{"compound": "BiSc8Sb3S4", "space_group": "Fmm2", "method": "r2SCAN", "ΔH_f [eV per atom]": -1.52}